Calculated properties

When Cr2CN (R-3m) (spins alternating (11-20) planes) is calculated with AM05, the magnetic moment is 0.01 μB/atom.

When monoclinic MnGaSe2I (P2/m) is calculated with MS2 (remark: not the ground state), the magnetic moment is 1.00 μB/atom.

When ZrMn2 Laves phase is calculated with WC (remark: doubtful), the magnetic moment is 0.31 μB/atom.

We ran DFT (PBE) on rutile vanadium dioxide (P42/mnm) (spins alternating (101) planes) and found that its magnetic moment is 0.00 μB/atom.

We ran DFT (PBE) on nickel (Ni) and found that its magnetic moment is 0.62 μB/atom. In the lab, it shows a saturation moment per atom of 0.6 μB (bulk).

When orthorhombic samarium(III) telluride (Sm2Te3) (Pnma) is calculated with DFT-LDA, the magnetic moment is 2.11 μB/atom.

When monoclinic lithium chromium iron oxide Li3Cr2Fe2O8 (C2/m) is calculated with r2SCAN meta-GGA, the magnetic moment is 1.00 μB/atom.

When cubic titanium aluminum nitride TiAl3N4 (P-43m) is calculated with WC, the magnetic moment is 0.01 μB/atom.

We ran DFT (PBE) on alpha-HFeO2 (remark: not the ground state; doubtful) and found that its magnetic moment is 1.03 μB/atom.

When orthorhombic Fe3B (Pnma) is calculated with SCAN, the magnetic moment is 1.77 μB/atom.

When O3-NaVS2 is calculated with DFT (PBEsol), the magnetic moment is 0.50 μB/atom.

We ran DFT (PBE) on B1 chromium nitride (remark: not the ground state) and found that its magnetic moment is 1.22 μB/atom.

We ran DFT (PBE) on orthorhombic intermetallic CoAuRuAl (Pmmm) (at 9 GPa) and found that its magnetic moment is 0.55 μB/atom.

When monoclinic HCrO2 (Pm) (-1.2% uniaxial strain along [001]) is calculated with RPBE, the magnetic moment is 0.00 μB/atom.

When L12 Pd3Fe is calculated with RPBE, the magnetic moment is 1.07 μB/atom. As measured, it has a saturation moment per atom of 1.09 μB (Cu3Au type, 0 K, ordered state).

We ran DFT (PBEsol) on tetragonal barium ruthenium niobium oxide Ba2RuNbO6 (P4/mmm) (at 1.5 GPa) and found that its magnetic moment is 0.01 μB/atom.